Computed values

Q: What does HSE12s give for the (001) surface of Pt3Sn4 (space group C2/m) (5.4 Å film) (remark: doubtful)?
A: The density of states within about 0.2 eV of the Fermi energy is 0.523 states/eV per atom.

Q: What does HSE06 give for a (110)-oriented TiVCrMn surface (space group P4mm, tetragonal) (8.2 Å film) (remark: doubtful: a missing or small moment may come from starting with too little spin, or none)?
A: The density of states within about 0.2 eV of the Fermi energy is 0.773 states/eV per atom.

Task: estimate the PBEsol result for a (001)-oriented MgScNi surface (space group Cmcm, orthorhombic) (9.4 Å film).
Answer: density of states within about 0.2 eV of the Fermi energy 0.861 states/eV per atom

Task: estimate the mBEEF result for a (110)-oriented manganese aluminum surface (space group Pm-3m, cubic) (6.2 Å film).
Answer: density of states within about 0.2 eV of the Fermi energy 0.594 states/eV per atom, electron spin polarization in an energy window around E_F -55.17 % and maximum atom-resolved spin moment 3.818 μ_B

Task: estimate the r2SCAN result for MgHfAs2 (space group R-3m, rhombohedral).
Answer: density of states within about 0.2 eV of the Fermi energy 0.144 states/eV per atom

Task: estimate the HSE06 result for a (100) slab of NbPt (about 9 Å thick, with Ta for the outermost Nb).
Answer: density of states within about 0.2 eV of the Fermi energy 0.738 states/eV per atom

Task: estimate the HISS+SOC result for MoVTe4 (space group Cm, monoclinic).
Answer: density of states within about 0.2 eV of the Fermi energy 0.297 states/eV per atom

Task: estimate the r2SCAN+SOC result for a (11-20)-oriented WTiSiC3 surface (space group P3m1, trigonal) (7.9 Å film).
Answer: density of states within about 0.2 eV of the Fermi energy 0.293 states/eV per atom

Task: estimate the HSE06 result for a (100)-oriented Cu7Al3 surface (space group C2/m, monoclinic) (12.8 Å film).
Answer: density of states within about 0.2 eV of the Fermi energy 0.273 states/eV per atom

Q: What does PBEsol give for a (010)-oriented NiCu2Al2 surface (space group Cm, monoclinic) (7.1 Å film) (remark: doubtful)?
A: The density of states within about 0.2 eV of the Fermi energy is 0.352 states/eV per atom.

Task: estimate the HSE06 result for a (001)-oriented Fe2Pt2Pd5 surface (space group C2/m, monoclinic) (7.8 Å film).
Answer: density of states within about 0.2 eV of the Fermi energy 0.418 states/eV per atom, electron spin polarization in an energy window around E_F -48.37 % and maximum atom-resolved spin moment 3.840 μ_B

Task: estimate the PBEsol result for a (100)-oriented La2Cr2CSi2 surface (space group I4/mmm, tetragonal) (4.0 Å film).
Answer: density of states within about 0.2 eV of the Fermi energy 0.789 states/eV per atom, electron spin polarization in an energy window around E_F -16.46 % and maximum atom-resolved spin moment 0.661 μ_B

Task: estimate the HSE06 result for the (10-10) surface of La3Pt2NiIn3 (space group P-62m) (6.6 Å film).
Answer: density of states within about 0.2 eV of the Fermi energy 0.519 states/eV per atom

Q: What does HISS give for a (101)-oriented ScTi2Ga4 surface (space group I4/mmm, tetragonal) (16.6 Å film)?
A: The density of states within about 0.2 eV of the Fermi energy is 0.494 states/eV per atom.

Q: What does LDA give for CoNi2Zn (space group R-3m)?
A: The density of states within about 0.2 eV of the Fermi energy is 1.052 states/eV per atom, the mean carrier speed at the Fermi energy is 3.004 10⁵ m/s, the electron spin polarization in an energy window around E_F is -59.78 % and the maximum atom-resolved spin moment is 1.693 μ_B.

Task: estimate the LDA result for a (0001)-oriented Pd3S2 surface (space group R32, rhombohedral) (10.3 Å film).
Answer: density of states within about 0.2 eV of the Fermi energy 0.556 states/eV per atom

Q: What does HISS give for a (110)-oriented Fe3RhCo2 surface (space group P4/mmm, tetragonal) (8.1 Å film)?
A: The density of states within about 0.2 eV of the Fermi energy is 0.098 states/eV per atom, the electron spin polarization in an energy window around E_F is 58.53 % and the maximum atom-resolved spin moment is 3.477 μ_B.

Task: estimate the r2SCAN result for a (100)-oriented NbRhNi surface (space group Amm2, orthorhombic) (9.6 Å film).
Answer: density of states within about 0.2 eV of the Fermi energy 0.743 states/eV per atom

Q: What does r2SCAN give for a (100)-oriented Ta3Al2 surface (space group P4/mbm, tetragonal) (13.8 Å film)?
A: The density of states within about 0.2 eV of the Fermi energy is 0.554 states/eV per atom.

Task: estimate the HSE06 result for a (11-20)-oriented IrPd5 surface (space group P-6m2, hexagonal) (8.2 Å film).
Answer: density of states within about 0.2 eV of the Fermi energy 1.095 states/eV per atom

Task: estimate the r2SCAN result for a (110)-oriented CaAuBi surface (space group F-43m, cubic) (19.4 Å film).
Answer: density of states within about 0.2 eV of the Fermi energy 0.135 states/eV per atom

Q: What does r2SCAN+rVV10 give for a (110)-oriented Rh4Co surface (space group I4/m, tetragonal) (12.5 Å film)?
A: The density of states within about 0.2 eV of the Fermi energy is 1.326 states/eV per atom, the electron spin polarization in an energy window around E_F is -3.11 % and the maximum atom-resolved spin moment is 2.293 μ_B.

Task: estimate the HSE06 result for the (100) surface of ScZr2In3 (space group Cmmm) (6.6 Å film).
Answer: density of states within about 0.2 eV of the Fermi energy 0.859 states/eV per atom

Q: What does PBEsol give for a (001) slab of IrNiO4 (about 10 Å thick (on the ordered crystal's own axes), with S for the outermost O)?
A: The density of states within about 0.2 eV of the Fermi energy is 0.658 states/eV per atom.

Q: What does PBEsol give for a (010) slab of Y2ScRh3 (about 14 Å thick ({110} on the underlying cubic axes), with Ir for the outermost Rh)?
A: The density of states within about 0.2 eV of the Fermi energy is 0.551 states/eV per atom.

Task: estimate the optPBE-vdW result for the (10-10) surface of Mg3RhPt2 (space group P-3m1) (11.4 Å film).
Answer: density of states within about 0.2 eV of the Fermi energy 0.396 states/eV per atom

Task: estimate the HSE12s result for a (100)-oriented PdAu2Sn6 surface (space group C2/m, monoclinic) (10.1 Å film) (remark: doubtful).
Answer: density of states within about 0.2 eV of the Fermi energy 0.466 states/eV per atom

Q: What does PBEsol give for a (100)-oriented MgCo2B2 surface (space group I4/mmm, tetragonal) (3.4 Å film)?
A: The density of states within about 0.2 eV of the Fermi energy is 0.737 states/eV per atom.

Q: What does HSE06 give for a (100)-oriented Pd2InSb surface (space group P21/c, monoclinic) (7.9 Å film) (remark: doubtful)?
A: The density of states within about 0.2 eV of the Fermi energy is 0.377 states/eV per atom.

Task: estimate the r2SCAN+D3(BJ) result for the (101) surface of MgZr2Au3 (space group P4/mmm) (11.9 Å film).
Answer: density of states within about 0.2 eV of the Fermi energy 0.789 states/eV per atom

Task: estimate the HISS result for a (11-20)-oriented Ba2NiCu surface (space group R3m, rhombohedral) (4.3 Å film).
Answer: density of states within about 0.2 eV of the Fermi energy 0.780 states/eV per atom

Q: What does PBEsol give for the (101) surface of Sr2Ag2In (space group P4/mbm) (9.4 Å film)?
A: The density of states within about 0.2 eV of the Fermi energy is 0.647 states/eV per atom.